Calculated properties

[rev-vdW-DF2] Ru(CH₃CH(CH₂)CH₃)F₄/RuAl(100) (Al-terminated): shortest bond from adsorbate Ru to surface Al = 2.73 Å, shortest bond from adsorbate F to surface Al = 1.78 Å, Ru-C bond length within the adsorbate = 2.08 Å, longest C-C bond length within the adsorbate = 1.54 Å, longest Ru-F bond length within the adsorbate = 2.14 Å